PET-OMAD-S (machine-learned potential) predicts that Ca2NCl (R-3m) (-2% uniaxial strain along [0001]) has a strain energy per atom of 2.218 meV/atom and a uniaxial stress (tension positive) of -1.900 GPa.

PET-OMat-S (machine-learned potential) predicts that BeFeNi2 (P4/mmm) (+2.25% biaxial strain in the (001) plane, other dimensions held) has a strain energy per atom of 12.72 meV/atom and an average in-plane stress (tensile positive) of 8.369 GPa.